Calculated properties

crystal & case & method & remark & energy change on adsorption of the intact molecule (negative if bound) [eV] \\
\hline
disordered RuO$_{2}$ adlayer on Ru(0001) with surface OH coverage of 3.8 per nm² (model of native RuOx on Ru) & tricarbonyl(trimethylenemethane)ruthenium adsorbed on a full inhibitor layer of butanethiol (bound by BuSH + OH* → C4H9S* + H2O; 3.8 per nm²), less one molecule per cell,, supercell area of 1.57 nm² & optB88-vdW//r²SCAN+rVV10 & not checked against measurements; its electronic state is in doubt; one patch of a glass that a learned potential made; the reference layer relaxed to a lower form & -0.73 \\
bare cobalt(0001) & HfI4 adsorbed, supercell area of 0.84 nm² & rev-vdW-DF2//r²SCAN+rVV10 & this method missed its lab check on desorption & -4.01 \\
bare tungsten(110) & bis(tert-butylimido)bis(dimethylamido)molybdenum adsorbed on a full inhibitor layer of aniline (bound by aniline → C6H6N* + ½ H2; 2.0 per nm²), supercell area of 1.48 nm² & rev-vdW-DF2//r²SCAN+rVV10 & not checked against measurements & -0.96 \\
clean TiN (100) facet & bis(ethylcyclopentadienyl)ruthenium adsorbed on a full inhibitor layer of aniline (bound by aniline → C6H6N* + ½ H2; 4.5 per nm²), less one molecule per cell,, supercell area of 1.78 nm² & rev-vdW-DF2//r²SCAN+rVV10 & not checked against measurements; its electronic state is in doubt & -0.75 \\
a-Ta$_{2}$O$_{5}$ with an OH site density of 4.7 sites/nm² & HfCl4 adsorbed on a full inhibitor layer of ethanol (bound by EtOH + OH* → C2H5O* + H2O; 4.7 per nm²), supercell area of 1.27 nm² & ωB97M-V//r²SCAN+rVV10 & not checked against measurements; one patch of a glass that a learned potential made; the slab has a lower form & -0.49 \\
a-InGaZnO$_{4}$ with an OH site density of 6.9 sites/nm² & tricarbonyl(trimethylenemethane)ruthenium adsorbed on a full inhibitor layer of butanethiol (bound by BuSH + OH* → C4H9S* + H2O; 5.2 per nm²), less one molecule per cell,, supercell area of 1.16 nm² & rev-vdW-DF2//r²SCAN+rVV10 & not checked against measurements; one patch of a glass that a learned potential made; the slab has a lower form & -0.42 \\
a-SiO$_{2}$ with an OH site density of 4.1 sites/nm² & tricarbonyl(trimethylenemethane)ruthenium adsorbed, supercell area of 1.45 nm² & r²SCAN+rVV10 & not checked against measurements; one patch of a glass that a learned potential made; the reference surface relaxed to a lower form; the slab has a lower form & -0.86 \\
amorphous Si$_{3}$N$_{4}$ surface with 4.3 NH$_{2}$ nm⁻² and 4.3 NH nm⁻² & tricarbonyl(2,3-dimethylbutadiene)ruthenium adsorbed on a full inhibitor layer of butanal (bound by butanal → C4H8O*; 0.9 per nm²), supercell area of 1.16 nm² & rev-vdW-DF2//r²SCAN+rVV10 & not checked against measurements; one patch of a glass that a learned potential made; the slab has a lower form & -0.70 \\
a-Al$_{2}$O$_{3}$ with an OH site density of 7.2 sites/nm² & isopropanol adsorbed, supercell area of 1.11 nm² & optB88-vdW//r²SCAN+rVV10 & not checked against measurements; one patch of a glass that a learned potential made; the slab has a lower form & -1.26 \\
amorphous TiO2 with 4.1 OH per nm² & tetrakis(dimethylamido)hafnium adsorbed, 1.46 nm² cell & r²SCAN+rVV10 & not checked against measurements; one patch of a glass that a learned potential made & -2.51 \\
amorphous MoO$_{3}$ surface bearing 4.1 OH groups per square nanometer, a model of the native oxide on Mo metal & MoO2Cl2 adsorbed, supercell area of 1.46 nm² & HSE06-D3(BJ)//r²SCAN+rVV10 & not checked against measurements; one patch of a glass that a learned potential made & -0.81 \\
amorphous WO3 with 4.1 OH per nm² (a model of tungsten's native oxide) & acetylacetone (enol) adsorbed, 1.46 nm² cell & rev-vdW-DF2//r²SCAN+rVV10 & not checked against measurements; one patch of a glass that a learned potential made & -0.92 \\
bare Ru(0001) & HfCl4 adsorbed on a full inhibitor layer of benzaldehyde (bound by benzaldehyde → C7H5O* + ½ H2; 2.5 per nm²), 1.57 nm² cell & r²SCAN+rVV10 & not checked against measurements; the inhibitors move aside, over an unknown barrier & -1.31 \\
bare amorphous HfO$_{2}$ surface & butanethiol adsorbed, supercell area of 1.19 nm² & r²SCAN+rVV10 & one patch of a glass that a learned potential made & -1.70 \\
bare molybdenum(110) & tricarbonyl(trimethylenemethane)ruthenium adsorbed on a full inhibitor layer of butylphosphonic acid (bound by BuPO3H2 → PC4H10O3* + ½ H2; 5.9 per nm²), less one molecule per cell,, supercell area of 1.54 nm² & optB88-vdW//r²SCAN+rVV10 & not checked against measurements; the reference layer relaxed to a lower form & -0.55 \\
Cu2O(100) with 5.6 bridging OH per nm² (a model of copper's native oxide) & tetrakis(dimethylamido)zirconium adsorbed, 1.43 nm² cell & r²SCAN+rVV10 & not checked against measurements; includes a rearrangement of the surface & -1.81 \\
clean C54-TiSi$_{2}$(001) & HfCl4 adsorbed on a full inhibitor layer of trimethoxy(propyl)silane (bound by Si(nPr)(OMe)3 → SiC5H13O2* + CH3O*; 1.3 per nm²), supercell area of 1.57 nm² & r²SCAN+rVV10 & not checked against measurements; the slab has a lower form & -1.35 \\
hydroxylated monoclinic ZrO$_{2}$ ($\bar{1}$11) surface with a bridging OH density of 4.5 nm⁻² & H2O adsorbed on a full inhibitor layer of (dimethylamino)trimethylsilane (bound by SiMe3(NMe2) + H* → SiC3H9* + C2H7N; 3.0 per nm²), supercell area of 1.33 nm² & HSE06-D3(BJ)//r²SCAN+rVV10 & r2SCAN+rVV10 missed its lab check on layers' densities and losses & -0.75 \\
a-Si$_{2}$N$_{2}$O (NH$_{2}$: 1.7 nm⁻², OH: 3.4 nm⁻², NH: 3.4 nm⁻²) & HfCl4 adsorbed on a full inhibitor layer of (dimethylamino)trimethylsilane (bound by SiMe3(NMe2) + H* → SiC3H9* + C2H7N; 2.5 per nm²), less one molecule per cell,, supercell area of 1.18 nm² & HSE06-D3(BJ)//r²SCAN+rVV10 & not checked against measurements; one patch of a glass that a learned potential made; the slab has a lower form & -1.25 \\
bare Cu(111) & (cyclopentadienyl)tris(dimethylamido)hafnium adsorbed on a full inhibitor layer of hexanethiol (bound by HexSH → C6H13S* + ½ H2; 6.1 per nm²), 1.48 nm² cell & rev-vdW-DF2//r²SCAN+rVV10 & not checked against measurements & -0.42 \\
SiC (4H polytype, (0001) surface, one H bound to each top Si) & Mo(CO)6 adsorbed, supercell area of 0.98 nm² & rev-vdW-DF2//r²SCAN+rVV10 & not checked against measurements; on the hexagonally stacked one of this polytype's two terraces & -0.26 \\